reaction Rh(C2H4)2(acac)* → Rh(CH3C(O)CHC(CH2)O)(C2H4)2* + H* on Rh(111) precovered with 15.9 Si per nm², 1.57 nm² cell, acac: acetylacetonate / rev-vdW-DF2 (remark: this method missed its lab check on clean surfaces' barriers; it binds differently on the clean surface; the clean surface's cell may differ in width) / energy of the transition state less that on the clean surface, both relative to the gas: 2.80 eV
N2O* → NO* + N* over Mo(110) carrying 1.1 PhMe/nm², surface cell area 1.75 nm² / RPBE//rev-vdW-DF2 (remark: the clean surface's cell may differ in width; the clean surface's value is doubtful) / energy of the transition state less that on the clean surface, both relative to the gas: -0.09 eV
the reaction HCOOH* → CHOH* + O* on Ru(10-15) precovered with 1.8 (Cp) per nm², 1.69 nm² cell / r2SCAN+rVV10//rev-vdW-DF2 (remark: the same calculation in rev-vdW-DF2 missed its lab check on clean surfaces' barriers; the clean surface was searched harder than the layer; the clean surface's cell may differ in width) / energy of the transition state less that on the clean surface, both relative to the gas: 0.14 eV
the reaction Ir(cod)(Cp)* → Ir(cyclo[CCH2CH2CHCHCH2CH2CH])(Cp)* + H* on Ir(111) precovered with 5.6 NH per nm², 1.61 nm² cell, cod: 1,5-cyclooctadiene / optB88-vdW//rev-vdW-DF2 (remark: the same calculation in rev-vdW-DF2 missed its lab check on clean surfaces' barriers; the layer has a lower arrangement that the search missed; the layer rearranges into a higher form than its reference, and a lower one may exist; the search may have missed a lower arrangement of the layer; it binds differently on the clean surface) / energy of the transition state less that on the clean surface, both relative to the gas: 0.85 eV